When the Ta(Mo) defect in WMoSi2 [#99] (1/8 substitution) is calculated with DFT-r2SCAN, the lattice constant a is 3.180 Å, the lattice constant c is 5.552 Å, the mean distance from the doped site to its 14 nearest neighbours is 2.849 Å and the change in volume per atom is 0.614 %.
When the W(Ti) defect in Ti2Ga [#139] (1/18 substitution) is calculated with DFT-r2SCAN, the lattice constant a is 3.222 Å, the lattice constant c is 9.283 Å, the mean distance from the doped site to its 14 nearest neighbours is 2.928 Å and the change in volume per atom is -0.663 %.
We ran DFT-r2SCAN on the P(S) defect in BaAu2SnS4 [#23] (1/16 substitution) and found that its lattice constant a is 6.628 Å, its lattice constant b is 7.702 Å, its lattice constant c is 8.292 Å, its mean distance from the doped site to its 2 nearest neighbours is 2.392 Å and its change in volume per atom is -1.301 %.
We ran DFT-r2SCAN on the Mn(Fe) defect in FeIr3 [#221] (1/8 substitution) and found that its lattice constant a is 3.812 Å, its mean distance from the doped site to its 12 nearest neighbours is 2.701 Å and its change in volume per atom is 0.053 %.